Computed values

PW6B95-D3(BJ)//ωB97X-D3(BJ) gives the gas-phase reaction Si(OCH3)3(CH2CH2CH3) + Si(OH)(CH3)(OSiH3)2 → Si(CH3)(OSiH3)2(OSi(OCH3)2(CH2CH2CH3)) + CH3OH (second reactant: a molecular model of a silanol beside a methyl; surface modeled: a low-k organosilicate) (remark: not checked against measurements) an activation enthalpy at 298 K relative to the separated reactants on the singlet surface of 45.2 kJ mol⁻¹.

ωB97M(2)//PBE0-D3(BJ) predicts that the gas-phase reaction Rh(Me-amd)3 + NH3 → Rh(NH2)(Me-amd)2 + HMe-amd (Me-amd: N,N'-dimethylacetamidinato) (remark: not checked against measurements; the saddle lies below the separated products; the reactants first form a complex; the barrier from the reactants' complex may be much higher) has a one-step enthalpic barrier at 298 K, measured from the isolated reactants of -28.3 kJ mol⁻¹.

r2SCAN-D4//PBE0-D3(BJ) gives the gas-phase reaction WCl4 + SiH4 → WHCl3 + SiH3Cl (remark: not checked against measurements; oxidative addition wasn't searched) a one-step enthalpic barrier at 298 K, measured from the isolated reactants of 68.9 kJ mol⁻¹.

ωB97M-V//ωB97X-D3(BJ) gives the gas-phase abstraction Ru(dmbd)(CO)3 + CH3 → Ru(CH3C(CH2)C(CH2)CH2)(CO)3 + CH4 (dmbd: 2,3-dimethylbutadiene) (remark: this method missed its lab check on activation energies) an enthalpy barrier at 298 K with respect to the free reactants on the doublet potential energy surface of 43.3 kJ mol⁻¹.

ωB97M-V//ωB97X-D3(BJ) predicts that the gas-phase abstraction PtCl2(CO)2 + SiH3 → PtCl(CO)2 + SiH3Cl (remark: this method missed its lab check on activation energies; strong spin-orbit coupling is left out) has an enthalpy barrier at 298 K with respect to the free reactants on the doublet potential energy surface of -65.1 kJ mol⁻¹.

CCSD(T)//PBE0-D3(BJ) predicts that the gas-phase reaction IrCp(C2H4)2 + NH3 → Ir(NH2)(C2H4)2 + CpH (remark: not checked against measurements; the saddle lies below the separated products; the barrier from the reactants' complex may be much higher) has a one-step enthalpic barrier at 298 K, measured from the isolated reactants of 154.8 kJ mol⁻¹.

optB88-vdW//PBE0-D3(BJ) gives the gas-phase reaction SiH3N(C(CH3)(NCH3))(CH3) → HMe-amd + SiH2 (HMe-amd: N,N'-dimethylacetamidine) (remark: the same calculation in ωB97M-V missed its lab check on main-group barriers; the saddle lies below the separated products) a transition-state enthalpy relative to reactants at 298 K, one step of 121.7 kJ mol⁻¹.

CCSD(T)//ωB97X-D3(BJ) predicts that SiCl(CH3)3 + SiH2 → CH3Si(CH3)2SiH2Cl (insertion, gas phase) (remark: the same calculation in ωB97M-V missed its lab check on activation energies) has an activation enthalpy at 298 K relative to the separated reactants on the singlet surface of 0.3 kJ mol⁻¹.

r2SCAN-D4//ωB97X-D3(BJ) predicts that the gas-phase addition of HCl to WOF4 to form W(OH)ClF4 (remark: not checked against measurements) has an activation enthalpy at 298 K relative to the separated reactants on the singlet surface of 58.3 kJ mol⁻¹.

optB88-vdW//PBE0-D3(BJ) gives the gas-phase reaction AlH(CH3)I → Al(CH3) + HI (remark: the same calculation in ωB97M-V missed its lab check on main-group barriers; the saddle lies below the separated products) a transition-state enthalpy relative to reactants at 298 K, one step of 211.4 kJ mol⁻¹.

PBE0-D3(BJ)//ωB97X-D3(BJ) predicts that the gas-phase protolysis MoOF4 + HN(CH3)2 → MoO(N(CH3)2)F3 + HF (remark: the same calculation in ωB97M-V missed its lab check on activation energies) has an activation enthalpy at 298 K relative to the separated reactants on the singlet surface of 18.7 kJ mol⁻¹.

CCSD(T)//ωB97X-D3(BJ) gives the gas-phase reaction TaF5 + H2O2 → Ta(OOH)F4 + HF (remark: the same calculation in ωB97M-V missed its lab check on activation energies; its basis overbinds saddles with such heavy atoms, so the barrier is probably too low) an activation enthalpy at 298 K relative to the separated reactants on the singlet surface of 10.4 kJ mol⁻¹.

r2SCAN-D4//ωB97X-D3(BJ) predicts that SiH(CH3)3 + SiHCl → CH3Si(CH3)2SiH2Cl (insertion, gas phase) (remark: the same calculation in ωB97M-V missed its lab check on activation energies) has an activation enthalpy at 298 K relative to the separated reactants on the singlet surface of -43.6 kJ mol⁻¹.

r2SCAN-D4//ωB97X-D3(BJ) predicts that the gas-phase conversion of TaF5 to Ta(SiCl3)F4 via silylation by SiHCl3 with release of HF (remark: not checked against measurements; the saddle lies below the separated products) has an activation enthalpy at 298 K relative to the separated reactants on the singlet surface of 159.7 kJ mol⁻¹.

PBE0-D3(BJ) predicts that the gas-phase reaction AlI3 + H2S → AlI2(SH) + HI (remark: not checked against measurements; the saddle lies below the separated products; the barrier from the reactants' complex may be much higher) has a one-step enthalpic barrier at 298 K, measured from the isolated reactants of 5.1 kJ mol⁻¹ and a single-step activation entropy from isolated reactants at T = 298 K, p = 1 bar of -135 J/(mol K).

ωB97M-V//PBE0-D3(BJ) predicts that the gas-phase reaction Zn(OiPr)2 + H2S → Zn(OiPr)(SH) + iPrOH (remark: not checked against measurements; the reactants first form a complex; the barrier from the reactants' complex may be much higher) has a one-step enthalpic barrier at 298 K, measured from the isolated reactants of -14.7 kJ mol⁻¹, a GTS − ΣG(separated reactants) at 298 K and 1 bar, one step of 33 kJ mol⁻¹, a GTS − ΣG(separated reactants) at 500 K and 1 bar, one step of 66 kJ mol⁻¹ and a GTS − ΣG(separated reactants) at 700 K and 1 bar, one step of 98 kJ mol⁻¹.

ωB97M-V//ωB97X-D3(BJ) predicts that the gas-phase reaction Hf(CH3O)(MeCp)2(CH3) + SiH3OH → Hf(OSiH3)(CH3O)(MeCp)(CH3) + MeCpH (second reactant: a molecular model of a lone silanol, in its smallest model; surface modeled: silica; MeCpH: 1-methylcyclopentadiene) (remark: not checked against measurements) has an activation enthalpy at 298 K relative to the separated reactants on the singlet surface of 52.3 kJ mol⁻¹.

r2SCAN-D4//PBE0-D3(BJ) gives the gas-phase reaction SiH3OCH(CH3)2 → SiHOCH(CH3)2 + H2 (remark: the same calculation in ωB97M-V missed its lab check on main-group barriers) a transition-state enthalpy relative to reactants at 298 K, one step of 244.3 kJ mol⁻¹.

PBE0-D3(BJ) predicts that the gas-phase reaction SiH3(NEt2) + HF → SiH2F(NEt2) + H2 (remark: not checked against measurements; the barrier from the reactants' complex may be much higher) has a one-step enthalpic barrier at 298 K, measured from the isolated reactants of 89.2 kJ mol⁻¹ and a single-step activation entropy from isolated reactants at T = 298 K, p = 1 bar of -155 J/(mol K).

CCSD(T)//PBE0-D3(BJ) gives the gas-phase reaction Rh(iPr-amd)(CO)2 + NH3 → Rh(NH2)(CO)2 + HiPr-amd (iPr-amd: N,N'-diisopropylacetamidinato) (remark: not checked against measurements; the saddle lies below the separated products; the barrier from the reactants' complex may be much higher) a one-step enthalpic barrier at 298 K, measured from the isolated reactants of 12.5 kJ mol⁻¹.

r2SCAN-D4//ωB97X-D3(BJ) predicts that the gas-phase ligand exchange Ga(CH3)3 + SiH2Cl2 → GaH(CH3)2 + SiHCl2CH3 (remark: not checked against measurements) has an activation enthalpy at 298 K relative to the separated reactants on the singlet surface of 69.1 kJ mol⁻¹.

PW6B95-D3(BJ)//ωB97X-D3(BJ) gives the homogeneous gas reaction SiH(CH3)3 + OH → Si(CH3)3 + H2O (abstraction route) (remark: the same calculation in ωB97M-V missed its lab check on activation energies) an enthalpy barrier at 298 K with respect to the free reactants on the doublet potential energy surface of -10.2 kJ mol⁻¹.

ωB97M(2)//PBE0-D3(BJ) predicts that the gas-phase reaction SiMe2(OMe)2 + NH3 → SiMe(NH2)(OMe)2 + CH4 (remark: not checked against measurements; the barrier from the reactants' complex may be much higher) has a one-step enthalpic barrier at 298 K, measured from the isolated reactants of 207.3 kJ mol⁻¹.

ωB97M-V//PBE0-D3(BJ) gives the gas-phase reaction B(NHtBu)3 → B(NH2)(NHtBu)2 + Me2C=CH2 (remark: not checked against measurements) a HTS − H_reactants at 298 K, single step of 280.9 kJ mol⁻¹, a GTS − G_reactants at 298 K and 1 bar, single step of 283 kJ mol⁻¹, a GTS − G_reactants at 500 K and 1 bar, single step of 285 kJ mol⁻¹ and a GTS − G_reactants at 700 K and 1 bar, single step of 286 kJ mol⁻¹.

PBE0-D3(BJ) predicts that the gas-phase reaction SiCl3(NEtMe) → SiHCl3 + MeN=CHMe (remark: not checked against measurements) has a HTS − H_reactants at 298 K, single step of 273.5 kJ mol⁻¹ and a ΔS^‡ for one step at 298 K, 1 bar of -7 J/(mol K).

ωB97M-V//PBE0-D3(BJ) gives the gas-phase reaction SiH2Cl2 + HF → SiHFCl2 + H2 (remark: not checked against measurements; the barrier from the reactants' complex may be much higher) a one-step enthalpic barrier at 298 K, measured from the isolated reactants of 122.5 kJ mol⁻¹, a GTS − ΣG(separated reactants) at 298 K and 1 bar, one step of 161 kJ mol⁻¹, a GTS − ΣG(separated reactants) at 500 K and 1 bar, one step of 188 kJ mol⁻¹ and a GTS − ΣG(separated reactants) at 700 K and 1 bar, one step of 216 kJ mol⁻¹.

ωB97M-V predicts that the gas-phase reaction Ti(nPr)4 → TiH(nPr)3 + propene (remark: not checked against measurements; the saddle lies below the separated products) has a HTS − H_reactants at 298 K, single step of 109.7 kJ mol⁻¹, a GTS − G_reactants at 298 K and 1 bar, single step of 119 kJ mol⁻¹, a GTS − G_reactants at 500 K and 1 bar, single step of 122 kJ mol⁻¹, a GTS − G_reactants at 700 K and 1 bar, single step of 125 kJ mol⁻¹ and a ΔS^‡ for one step at 298 K, 1 bar of -30 J/(mol K).

r2SCAN-D4//ωB97X-D3(BJ) gives the gas-phase reaction Ru(EtCp)2 + Si(OH)(NH2)3 → Ru(OSi(NH2)3)(EtCp) + EtCpH (second reactant: a molecular model of a silanol on nitride; surface modeled: silicon nitride; EtCpH: 1-ethylcyclopentadiene) (remark: not checked against measurements; the saddle lies below the separated products; another of the model's groups binds in the highest saddle, which may lie too low; part of the path wasn't followed, so the barrier may be higher) an activation enthalpy at 298 K relative to the separated reactants on the singlet surface of 141.4 kJ mol⁻¹.

r2SCAN-D4//PBE0-D3(BJ) predicts that the gas-phase reaction Sn(OtBu)2 → Sn(OH)(OtBu) + Me2C=CH2 (remark: not checked against measurements) has a HTS − H_reactants at 298 K, single step of 217.0 kJ mol⁻¹.

PBE0-D3(BJ)//ωB97X-D3(BJ) predicts that the gas-phase ligand exchange SiH3N(CH3)2 + Al(C2H5)3 → SiH3CH2CH3 + Al(N(CH3)2)(C2H5)2 (remark: not checked against measurements) has an activation enthalpy at 298 K relative to the separated reactants on the singlet surface of -6.8 kJ mol⁻¹.

ωB97M(2)//PBE0-D3(BJ) predicts that the gas-phase reaction RuHI2 → RuI + HI (remark: not checked against measurements; the saddle lies below the separated products) has a HTS − H_reactants at 298 K, single step of 127.5 kJ mol⁻¹.

ωB97M(2)//PBE0-D3(BJ) gives the gas-phase reaction Ge(nPr)Cl3 → GeHCl3 + propene (remark: not checked against measurements) a HTS − H_reactants at 298 K, single step of 336.3 kJ mol⁻¹.